DFT results

Task: estimate the r2SCAN result for HfTiN2 (P4/mmm).
Answer: B0 283 GPa

Q: What does r²SCAN+rVV10 give for a ScAl3 (100)/Sr2Nb5O9 (001) stack?
A: The separation work is 1.85 J/m², the minimum atom–atom distance between film and substrate is 2.10 Å and the work function difference (ScAl3 minus Sr2Nb5O9) is 2.32 eV.

Q: What does r²SCAN+rVV10 with HSE06 band edges give for Cmce Ga(111) on F-43m CdSe(110) (remark: this method failed a lab check: a barrier's change between two metals on one substrate)?
A: The ΦBn is 0.203 eV and the ΦBp is 1.19 eV.

Task: estimate the r²SCAN+rVV10 with HSE06 band edges result for P63/mmc La(0001) on I-42d ZnGeAs2(101) (remark: this method failed a lab check: a barrier's change between two metals on one substrate).
Answer: ΦBn 0.628 eV and ΦBp 0.393 eV

Task: estimate the r²SCAN+rVV10 result for a MoB2 (01-12)/tetragonal HfO2 (101) stack (remark: this method failed a lab check: work of separation).
Answer: separation work 2.06 J/m²

Task: estimate the derived from HSE06 and from an estimate of the branch point (r²SCAN) result for Cd5SeS4 (R3m, rhombohedral).
Answer: shifted branch-point energy relative to the valence band maximum 1.460 eV

Q: What does r²SCAN+rVV10 give for a cubic CdSe (110)/PbTe (100) stack?
A: The separation work is 0.313 J/m², the minimum atom–atom distance between film and substrate is 2.94 Å and the interfacial dipole energy is 0.519 eV.

Q: What does r²SCAN+rVV10 give for a Ni3C (10-14)/Nb2AlC (0001) stack?
A: The separation work is 5.12 J/m², the minimum atom–atom distance between film and substrate is 2.23 Å and the work function difference (Ni3C minus Nb2AlC) is -0.0502 eV.